With TASK on r2SCAN geometries, we obtain for Zn-site-doped ZnO (P63mc, [Mo]/([Mo]+[Zn]) = 6.25%, N_Mo = 2.6×10²¹ cm⁻³) (regularly spaced neutral dopants, constrained to the pristine r2SCAN cell, no SO coupling) (remark: the same calculation in HSE06 missed its lab check; dopant states pin the Fermi level, so the carrier count is an estimate) a cc component of the optical mass tensor for undoped host bands rigidly filled to the same electron density of 0.499 m₀ and an optical effective mass perpendicular to the c axis (undoped host, rigid bands, same electron concentration) of 0.521 m₀.

Calculations on heavily phosphorus-doped Si3Ge (P-4m2, doping concentration 7.5 × 10²⁰ cm⁻³, 6.25% of the Ge sublattice) (atomically ordered alloy, neutral dopants on a regular lattice, r2SCAN cell of the dopant-free crystal, SOC off) with HSE06 on r2SCAN geometries (remark: this method missed its lab check) yield a cc component of the optical mass tensor for undoped host bands rigidly filled to the same electron density of 0.414 m₀ and an optical effective mass perpendicular to the c axis (undoped host, rigid bands, same electron concentration) of 0.443 m₀.

Calculations on Ge-doped InGaZnO4 (R3m, 11.1% of In sites substituted, 1.4×10²¹ cm⁻³) (crystal with separate Ga and Zn layers, neutral dopants in a periodic supercell, undoped r2SCAN lattice parameters, without SOC) with LAK on r2SCAN geometries (remark: the same calculation in HSE06 missed its lab check) yield a cc component of the optical mass tensor for undoped host bands rigidly filled to the same electron density of 0.518 m₀ and an optical effective mass perpendicular to the c axis (undoped host, rigid bands, same electron concentration) of 0.444 m₀.

Calculations on V-doped 2H-MoS2 (P63/mmc) with 2% of Mo sites substituted (3.7×10²⁰ cm⁻³) (non-SOC calculation, bulk layered phase, ordered array of charge-neutral dopants, undoped lattice constants from r2SCAN+rVV10) with r2SCAN on r2SCAN+rVV10 geometries (remark: the same calculation in HSE06 missed its lab check) yield an optical effective mass along c of the undoped host in the rigid-band approximation at the same hole concentration of 0.913 m₀ and an optical effective mass in the plane normal to c of the pure host with the Fermi level rigidly shifted to give the same hole density of 0.734 m₀.